Simulation summary

With optB88-vdW, we obtain for the (110) surface plane of cubic IrPbNaH6 in F-43m (7.8 Å thin film) a calculated band gap E_g of 1.9 eV. Experiment gives bulk V5Si3 (I4/mcm) a band gap of 0 eV (metallic, no gap). With hybrid DFT (HSE06), we obtain for the (101) surface plane of tetragonal pentavanadium trisilicide in I4/mcm (6.3 Å thin film) a calculated band gap E_g of 0.0 eV. Calculations on the (10-10) surface plane of hexagonal AlCo3Zr2 in P6_3/mmc (8.7 Å thin film) with HSE03 yield a calculated band gap E_g of 0.0 eV. Calculations on the (010) surface of YScTe3 in P21/m (6.3 Å film) with DFT (PBEsol) yield a calculated band gap E_g of 0.7 eV. With HSEsol, we obtain for monoclinic Ni2Ru3Rh in Pm a calculated band gap E_g of 0.0 eV. Calculations on the (110) surface plane of tetragonal CuTiHf in P4/mmm (8.6 Å thin film) with HISS yield a calculated band gap E_g of 0.0 eV. With DFT (r2SCAN), we obtain for the (100) surface plane of tetragonal CaB2C2 in I4/mcm (10.7 Å thin film) a calculated band gap E_g of 1.5 eV. With DFT-LDA, we obtain for orthorhombic In2AlPdRh2Zr3 in Amm2 a calculated band gap E_g of 0.0 eV. With DFT-LDA, we obtain for the (110) surface plane of cubic FeMoV2 in Fm-3m (8.3 Å thin film) a calculated band gap E_g of 0.0 eV. With r2SCAN+D3(BJ), we obtain for monoclinic SbAs3Te3 in Cm a calculated band gap E_g of 0.0 eV. With DFT (r2SCAN), we obtain for the (001) surface plane of monoclinic GaScO3 in C2/c (5.3 Å thin film) a calculated band gap E_g of 3.6 eV. With hybrid DFT (HSE06), we obtain for monoclinic ordered MgSi0.5Ge0.5O3 in C2/m a calculated band gap E_g of 5.7 eV. With r2SCAN+SOC, we obtain for BaAu2GeTe4 in I222 a calculated band gap E_g of 0.3 eV. With HISS, we obtain for the (100) surface plane of orthorhombic In2Co in Fddd (3.9 Å thin film) a calculated band gap E_g of 0.0 eV. Calculations on the (101) surface plane of tetragonal Ga2Co4Mn2C in I4/mmm (8.4 Å thin film) with hybrid DFT (HSE06) yield a calculated band gap E_g of 0.0 eV. With HSEsol, we obtain for tetragonal GaZn2PN4 in I-4 a calculated band gap E_g of 3.9 eV. With PBEsol+DMFT, we obtain for the (001) surface of FeCo2 in C2/m (4.0 Å film) a calculated band gap E_g of 0.0 eV. Calculations on In2CoNiSb2 in R3m with HSE12 yield a calculated band gap E_g of 0.0 eV. Calculations on the (100) surface plane of monoclinic GaZnFe4 in C2/m (7.0 Å thin film) with DFT (PBEsol) (remark: doubtful) yield a calculated band gap E_g of 0.0 eV. With DFT (r2SCAN), we obtain for SnCd3S4 in I-42m a calculated band gap E_g of 1.5 eV. Calculations on monoclinic Pt3Ir4Fe2 in C2/m with hybrid DFT (HSE06) (remark: not the ground state) yield a calculated band gap E_g of 0.0 eV. Calculations on Sc6ZnBi2 in P-62m with DFT (r2SCAN) yield a calculated band gap E_g of 0.0 eV. With r2SCAN+SOC, we obtain for the (10-10) surface plane of hexagonal Zn3PtSc3Si2 in P-62m (5.6 Å thin film) a calculated band gap E_g of 0.0 eV. Calculations on Hf10Zn4AlGa in Cmmm with r2SCAN+rVV10 yield a calculated band gap E_g of 0.0 eV. With DFT (PBEsol), we obtain for cubic BiCuCa in F-43m a calculated band gap E_g of 0.0 eV. Calculations on the (010) surface of Cs2WO2F4 in C2/m (9.2 Å film) with hybrid DFT (HSE06) yield a calculated band gap E_g of 4.1 eV. Calculations on hexagonal Ga3Ag2RhY3 in P-62m with DFT (r2SCAN) yield a calculated band gap E_g of 0.0 eV. In the lab, bulk Lu2O3 (cubic, Ia-3) shows a band gap of 5.8 eV. With hybrid DFT (HSE06), we obtain for the (100) surface of monoclinic Lu2O3 in C2/m (11.2 Å film) a calculated band gap E_g of 4.7 eV. Calculations on orthorhombic Mg8S3O2SeTe2 in Pmm2 with MS0 yield a calculated band gap E_g of 0.5 eV. With vdW-DF2, we obtain for the (100) surface plane of orthorhombic GaZn2Ti3 in Cmmm (7.9 Å thin film) a calculated band gap E_g of 0.0 eV. Calculations on the (010) surface plane of orthorhombic distrontium cerium oxide in Pbam (15.4 Å thin film) with DFT (r2SCAN) yield a calculated band gap E_g of 2.5 eV. Calculations on MgCd3S4 in P-43m with hybrid DFT (HSE06) yield a calculated band gap E_g of 2.6 eV.